Computed values

clean Cu(100), surface Cu atom (bonded to 12 Cu, and to N of the adsorbate; 1.7 Å below the adsorbate-free surface's top heavy atom) beside adsorbed atomic N, coverage 0.99 per nm²
functional: PBEsol ΔSCF on r2SCAN+rVV10 geometries
Cu 2p3/2 binding energy (referenced to the Fermi level, calibrated to one measured line): 932.71 eV
Cu 2p3/2 core-level shift with respect to the substrate line: -0.10 eV